First-principles data

Calculations on the band of the antisymmetric N-C stretch of CH3 bonded to N (mixed with the rock of CH3 bonded to C; 2 modes per cell) at the reacting site after the step O-H* + Mo(NtBu)2(NMe2)2 → O-Mo(NtBu)2(NMe2)* + HNMe2 on (101)-oriented alpha-cristobalite SiO2 with 4.9 Q3 Si-OH surface sites per nm² (A_cell = 1.6 nm²) with r2SCAN+rVV10 (remark: such values missed their lab check in r2SCAN+rVV10; the product may have lower forms) yield an intensity-weighted centroid of the harmonic frequencies of 1178 cm^-1 and a harmonic wavenumber after deuteration (H → D) of 1102 cm^-1.